Computed values

hydroxylated (101) face of α-cristobalite (SiO2) bearing 4.9 Q³ silanols per nm², etch step (*O)Si(OH)3 + H2O(g) + NH3(g) → *OH + NH3(g) + Si(OH)4(g) (H2O breaking the last Si-O back bond, with NH3 as the proton's relay; once the site has reacted with 2 H2O), 1.63 nm² supercell by HSE06-D3(BJ)//r2SCAN+rVV10 (remark: r2SCAN+rVV10 missed its lab check on barriers) -> transition-state energy minus the sum of the isolated reactant energies -0.05 eV